Simulation summary

Within DFT-HSE06, oxygen vacancy near the SiO2/GaN(1-100) interface (0.7 Å into the a-SiO2 from interface 1) (remark: one site in one model; this method missed its lab check) is found to have a +2/+1 trap level above the GaN valence band edge of 0.32 eV and a +1/0 trap level above the GaN valence band edge of 1.20 eV.

Within TASK, an N vacancy near the Si3N4/GaN interface, polar faces of GaN (Si3N4/GaN interface #1 (Ga-polar, (0001)), 1.2 Å on the amorphous Si3N4 side) (remark: one site in one model; the same calculation in HSE06 missed its lab check) is found to have a +1/0 trap level above the GaN valence band edge of 2.38 eV and a 0/-1 trap level above the GaN valence band edge of 2.46 eV.

Within TASK, Ga-vacancy defect near the interface of a pseudomorphically strained Al0.25Ga0.75N epilayer on GaN(0001) (3.5 Å into the Al0.25Ga0.75N from interface 2, the N-face (000-1) of GaN against Al0.25Ga0.75N, site bonded to 4 N) (remark: one site in one model; the same calculation in HSE06 missed its lab check) is found to have a 0/-1 trap level above the GaN valence band edge of 0.81 eV, a -1/-2 trap level above the GaN valence band edge of 1.19 eV and a -2/-3 trap level above the GaN valence band edge of 1.61 eV.

an N vacancy with added 2 F near the interface of HfO2 on GaN(0001) (1.5 Å into the GaN from interface 1, the Ga face, (0001), of GaN against HfO2) was studied in DFT-r2SCAN (remark: one site in one model; one charge is only metastable; includes a wider rearrangement of the stack; the same calculation in HSE06 missed its lab check), where its +1/0 trap level above the GaN valence band edge equals 3.35 eV and its +1/-1 trap level above the GaN valence band edge equals 2.80 eV.

interstitial O near the Al2SiO5/GaN(0001) interface (4.6 Å into amorphous Al2SiO5 from interface 2 (N face, (000-1), of GaN against Al2SiO5), bonded to 2 Al + 1 O at charge 0 and to 2 Al at charge -2) was studied in DFT-HSE06 (remark: one site in one model; a metastable level; its depth differs with its charge; this method missed its lab check), where its 0/-1 trap level above the GaN valence band edge equals 1.52 eV, its CTL (0/-1) depth below the GaN CBM equals 1.69 eV, its trap energy E_T − E_V for the 0/-1 transition, with respect to the a-Al2SiO5 valence band equals 2.40 eV and its trap depth below the conduction band of amorphous Al2SiO5, 0/-1 transition equals 3.31 eV.

an N vacancy with added H and F near the interface of Al2O3 on GaN(0001) (interface 1 (Al2O3 on Ga-polar GaN(0001)), 1.5 Å into the GaN) was studied in HISS (remark: one site in one model; a metastable level in HSE06; includes a wider rearrangement of the stack; an unsure charge correction; the same calculation in HSE06 missed its lab check), where its -2/-3 trap level above the GaN valence band edge equals 4.03 eV.

Within DFT-HSE06, an N vacancy in the interfacial region of pseudomorphic Al0.5Ga0.5N on GaN(0001) (1.5 Å into Al0.5Ga0.5N from interface 2, N-face (000-1) GaN against Al0.5Ga0.5N, site bonded to 2 Al + 2 Ga) (remark: one site in one model; this method missed its lab check) is found to have a +3/+1 trap level above the GaN valence band edge of 0.44 eV, a CTL (+3/+1) depth below the GaN CBM of 2.78 eV, a +3/+1 trap level above the Al0.5Ga0.5N valence band edge of 0.81 eV, a CTL (+3/+1) depth below the Al0.5Ga0.5N CBM of 3.34 eV, a +1/0 trap level above the GaN valence band edge of 3.19 eV and a CTL (+1/0) depth below the GaN CBM of 0.02 eV.